Relaxed structures from a DFT study of Zr on La's site next to interstitial O in La2O3 (P-3m1); at a 6-fold site of O

They can include metastable forms, forms that only their symmetry keeps from distorting, and reference structures, such as a clean host or a free molecule. Many lattices were held, and may come from another functional. Learned potentials proposed many of the starting structures, and made any amorphous part.

A supercell with the defect (27 La, 43 O and 1 Zr atoms, charge +2, net moment 1 μB), relaxed in r2SCAN:
71
Lattice="9.8381 -3.408 0 1.9676 -10.224 -6.127 -1.9676 10.224 -6.127" pbc="T T T"
La 5.936 -1.17 -10.776
La 1.989 -1.142 -10.736
La 0.01 2.413 -10.666
La 7.766 -4.587 -10.63
O 3.915 -2.324 -10.231
O 7.924 -2.27 -10.091
O 1.949 1.148 -10.1
O 5.9 1.1 -10.137
O 9.831 -5.636 -10.038
O 5.889 -1.17 -8.368
O 5.964 -7.923 -8.277
O 9.832 -7.935 -8.288
O 3.917 -4.559 -8.346
O 2.004 -1.122 -8.311
O 0.005 2.333 -8.25
O 3.936 2.272 -8.327
O 7.797 2.421 -8.337
O 7.838 -4.533 -8.21
La 1.957 -5.667 -7.681
La 9.859 -5.664 -7.651
La 3.937 -2.299 -7.67
La 5.881 1.104 -7.666
La 1.977 1.16 -7.654
La 7.891 -9.103 -7.643
La 5.869 -5.66 -7.575
La 7.865 -2.237 -7.639
La 3.99 4.529 -7.606
La -0.03 4.6 -7.595
O -0.375 6.994 -6.445
O 7.51 5.919 -6.335
O 5.831 -10.237 -6.221
O 7.795 0.009 -6.2
O 9.896 -10.231 -6.123
O 2.206 -9.911 -6.098
O 3.946 -6.766 -6.101
O 2.01 -3.394 -6.144
O 5.833 -3.387 -6.099
O 0.018 -0.02 -6.085
O 3.969 -0.025 -6.135
O 2.026 3.41 -6.12
O 4.082 6.74 -6.15
O 7.909 -6.779 -6.036
O 5.79 3.302 -6.02
La 9.814 -7.973 -4.698
La 7.931 -4.579 -4.653
La 1.999 -1.113 -4.698
La 7.787 2.328 -4.665
La 5.906 -7.926 -4.613
La 3.953 -4.495 -4.562
La 5.9 -1.153 -4.617
La 0.003 2.257 -4.625
La 3.977 2.256 -4.641
La 2.003 5.59 -4.626
O -0.033 4.573 -4.078
O 1.991 1.135 -3.972
O 9.937 -5.735 -3.93
O 1.954 -5.591 -3.872
O 5.953 -5.622 -3.902
O 7.866 -2.326 -3.931
O 3.907 -2.227 -3.877
O 5.92 1.091 -3.919
O 3.888 4.518 -3.889
O 1.777 -1.168 -2.184
O 0.005 2.266 -2.196
O 8.187 -4.742 -2.146
O 3.943 -4.518 -2.056
O 5.924 -1.179 -2.118
Zr 10.016 -5.806 -1.836
La 2.065 1.199 -1.59
La 7.854 -2.282 -1.54
La 3.888 -2.232 -1.49

A supercell with the defect (27 La, 43 O and 1 Zr atoms, charge +2, net moment 1 μB), relaxed in HSE06:
71
Lattice="9.8381 -3.408 0 1.9676 -10.224 -6.127 -1.9676 10.224 -6.127" pbc="T T T"
La 5.95 -1.181 -10.762
La 2.021 -1.145 -10.703
La 0.012 2.424 -10.651
La 7.764 -4.593 -10.612
O 3.926 -2.342 -10.23
O 7.937 -2.271 -10.079
O 1.939 1.143 -10.097
O 5.885 1.088 -10.142
O 9.842 -5.633 -10.041
O 5.893 -1.177 -8.369
O 7.776 2.429 -8.359
O 5.966 -7.923 -8.268
O 9.824 -7.934 -8.284
O 3.912 -4.574 -8.344
O 2.017 -1.119 -8.307
O 3.932 2.275 -8.328
O 7.84 -4.53 -8.202
O 0.009 2.345 -8.249
La 7.887 -9.106 -7.653
La 1.948 -5.667 -7.686
La 9.867 -5.662 -7.66
La 3.944 -2.317 -7.668
La 5.875 1.099 -7.674
La 1.975 1.167 -7.661
La 5.87 -5.659 -7.571
La 7.872 -2.23 -7.643
La 3.998 4.536 -7.611
La -0.044 4.62 -7.61
O -0.396 6.996 -6.483
O 7.558 5.931 -6.3
O 5.795 -10.258 -6.234
O 2.01 -3.393 -6.164
O 7.784 0.027 -6.219
O 9.885 -10.23 -6.115
O 2.195 -9.917 -6.124
O 3.95 -6.77 -6.09
O 5.793 -3.386 -6.105
O 0.033 -0.011 -6.084
O 3.976 -0.022 -6.126
O 2.041 3.419 -6.097
O 4.135 6.723 -6.144
O 7.905 -6.775 -6.014
O 5.771 3.284 -5.997
La 9.796 -7.978 -4.697
La 1.994 -1.103 -4.7
La 7.777 2.33 -4.657
La 5.899 -7.918 -4.599
La 7.932 -4.592 -4.63
La 3.951 -4.491 -4.552
La 5.884 -1.149 -4.616
La 0.005 2.254 -4.611
La 3.982 2.26 -4.635
La 2.008 5.564 -4.607
O -0.038 4.572 -4.073
O 1.99 1.141 -3.967
O 9.943 -5.739 -3.946
O 1.947 -5.587 -3.873
O 5.944 -5.62 -3.899
O 7.854 -2.321 -3.945
O 3.896 -2.224 -3.88
O 5.922 1.087 -3.91
O 3.895 4.519 -3.87
O 8.199 -4.742 -2.15
O 1.763 -1.161 -2.205
O -0.004 2.261 -2.189
O 3.941 -4.512 -2.05
O 5.907 -1.179 -2.125
Zr 10.005 -5.802 -1.866
La 7.827 -2.28 -1.569
La 2.072 1.204 -1.603
La 3.856 -2.223 -1.509

A supercell with the defect (27 La, 43 O and 1 Zr atoms, charge +2, net moment 1 μB), relaxed in PBEsol:
71
Lattice="9.8381 -3.408 0 1.9676 -10.224 -6.127 -1.9676 10.224 -6.127" pbc="T T T"
La 5.949 -1.188 -10.765
La 2.008 -1.147 -10.703
La 0.021 2.413 -10.656
La 7.804 -4.598 -10.647
O 3.934 -2.345 -10.209
O 7.939 -2.275 -10.085
O 5.887 1.084 -10.13
O 1.968 1.156 -10.069
O 9.852 -5.647 -10.027
O 5.9 -1.181 -8.37
O 5.954 -7.93 -8.263
O 9.821 -7.942 -8.281
O 3.922 -4.58 -8.344
O 2.014 -1.12 -8.297
O 3.944 2.28 -8.317
O 7.765 2.439 -8.345
O 7.858 -4.535 -8.208
O 0.013 2.347 -8.245
La 1.95 -5.672 -7.681
La 9.874 -5.669 -7.655
La 3.947 -2.319 -7.667
La 5.876 1.086 -7.671
La 1.985 1.165 -7.653
La 7.882 -9.127 -7.649
La 5.88 -5.659 -7.576
La 7.879 -2.237 -7.647
La 3.968 4.541 -7.617
La -0.07 4.626 -7.612
O 7.409 6.103 -6.476
O -0.421 7.03 -6.474
O 5.817 -10.268 -6.25
O 2.017 -3.404 -6.167
O 7.784 0.031 -6.229
O 9.878 -10.235 -6.124
O 3.93 -6.766 -6.087
O 5.802 -3.388 -6.109
O 0.036 -0.005 -6.074
O 3.982 -0.018 -6.131
O 2.064 3.415 -6.076
O 4.105 6.713 -6.139
O 2.349 -9.948 -5.971
O 7.894 -6.777 -5.999
O 5.784 3.323 -5.962
La 9.789 -7.972 -4.687
La 1.99 -1.103 -4.696
La 5.906 -7.914 -4.595
La 7.918 -4.595 -4.638
La 3.931 -4.496 -4.563
La 5.887 -1.157 -4.612
La 0.008 2.252 -4.608
La 3.977 2.265 -4.626
La 7.785 2.328 -4.645
La 2.028 5.567 -4.603
O -0.032 4.571 -4.066
O 1.991 1.141 -3.96
O 9.938 -5.73 -3.944
O 1.927 -5.585 -3.867
O 5.915 -5.625 -3.912
O 7.862 -2.323 -3.938
O 3.895 -2.226 -3.885
O 5.92 1.086 -3.91
O 3.923 4.526 -3.863
O 8.12 -4.789 -2.212
O 1.767 -1.157 -2.215
O -0.004 2.254 -2.195
O 3.918 -4.514 -2.058
O 5.908 -1.191 -2.134
Zr 9.988 -5.775 -1.844
La 7.846 -2.297 -1.554
La 2.055 1.188 -1.577
La 3.855 -2.222 -1.51

A supercell with the defect (27 La, 43 O and 1 Zr atoms, charge +2, net moment 1 μB), relaxed in RPBE:
71
Lattice="9.8381 -3.408 0 1.9676 -10.224 -6.127 -1.9676 10.224 -6.127" pbc="T T T"
La 5.947 -1.179 -10.779
La 2.002 -1.151 -10.714
La 0.017 2.414 -10.659
La 7.792 -4.596 -10.642
O 3.933 -2.336 -10.224
O 7.937 -2.279 -10.097
O 5.9 1.09 -10.134
O 1.967 1.156 -10.072
O 9.843 -5.64 -10.024
O 5.899 -1.177 -8.366
O 5.959 -7.927 -8.274
O 9.834 -7.94 -8.277
O 3.919 -4.568 -8.345
O 2.015 -1.125 -8.287
O 3.948 2.274 -8.311
O 7.783 2.429 -8.324
O 7.846 -4.54 -8.202
O 0.008 2.338 -8.237
La 1.958 -5.677 -7.676
La 3.95 -2.311 -7.663
La 5.882 1.091 -7.664
La 7.89 -9.108 -7.641
La 5.87 -5.663 -7.573
La 9.867 -5.669 -7.645
La 7.873 -2.243 -7.636
La 1.983 1.164 -7.644
La 3.975 4.537 -7.617
La -0.043 4.608 -7.589
O 7.41 6.074 -6.45
O -0.39 7.019 -6.424
O 5.837 -10.241 -6.222
O 7.796 0.007 -6.203
O 4.08 6.737 -6.154
O 9.895 -10.235 -6.121
O 3.928 -6.774 -6.11
O 2.021 -3.409 -6.142
O 5.823 -3.388 -6.107
O 0.019 -0.012 -6.084
O 3.984 -0.019 -6.131
O 2.034 3.413 -6.11
O 2.337 -9.93 -5.988
O 7.898 -6.791 -6.03
O 5.807 3.335 -6.002
La 9.808 -7.975 -4.694
La 7.915 -4.59 -4.655
La 1.997 -1.112 -4.699
La 7.797 2.336 -4.659
La 5.909 -7.932 -4.609
La 3.935 -4.491 -4.568
La 5.898 -1.15 -4.618
La -0.002 2.255 -4.626
La 3.977 2.259 -4.642
La 2.014 5.584 -4.627
O -0.031 4.573 -4.085
O 1.993 1.139 -3.979
O 9.938 -5.734 -3.943
O 1.942 -5.585 -3.864
O 5.918 -5.631 -3.924
O 7.86 -2.33 -3.94
O 3.905 -2.224 -3.883
O 5.923 1.097 -3.924
O 3.904 4.521 -3.888
O 8.123 -4.788 -2.209
O 1.771 -1.164 -2.195
O -0.002 2.255 -2.199
O 5.917 -1.179 -2.121
O 3.928 -4.511 -2.048
Zr 9.989 -5.787 -1.832
La 2.058 1.195 -1.583
La 7.85 -2.293 -1.545
La 3.877 -2.226 -1.489
